Computed values

formula & functional & remark & result \\
\hline
57Ta$_2$O$_5$·43La$_2$O$_3$ glass & r²SCAN+rVV10 & a learned potential made the glass & vibrational specific heat (harmonic, T = 100 K) 0.142 J/g·K; vibrational specific heat (harmonic, T = 150 K) 0.201 J/g·K; vibrational specific heat (harmonic, T = 200 K) 0.245 J/g·K; vibrational specific heat (harmonic, T = 250 K) 0.278 J/g·K; vibrational specific heat (harmonic, T = 300 K) 0.302 J/g·K; vibrational specific heat (harmonic, T = 400 K) 0.333 J/g·K \\
85.2Ta$_2$O$_5$·14.8ZrO$_2$ glass & r²SCAN+rVV10 & a learned potential made the glass; this method failed its lab check; its conductivities tend to be low & vibrational thermal conductivity at 100 K in the Allen–Feldman model 0.363 W/mK; vibrational thermal conductivity at 150 K in the Allen–Feldman model 0.489 W/mK; vibrational thermal conductivity at 200 K in the Allen–Feldman model 0.579 W/mK; vibrational thermal conductivity at 250 K in the Allen–Feldman model 0.645 W/mK; vibrational thermal conductivity at 400 K in the Allen–Feldman model 0.759 W/mK; vibrational thermal conductivity at 500 K in the Allen–Feldman model 0.797 W/mK \\